First-principles data

| Crystal | Space group | Case | Functional | Remark | Highest-frequency Γ mode without LO–TO splitting [cm-1] |
|---|---|---|---|---|---|
| MoSe2 | - | sheet, +2.4% uniaxial strain in its plane, at right angles to a shortest lattice vector, other dimensions held | PET-OMat-S (machine-learned potential) | without LO-TO splitting | 343 |
| Na₃Y₃Se₅S | Cm | - | DFT (PBEsol) | without LO-TO splitting | 241 |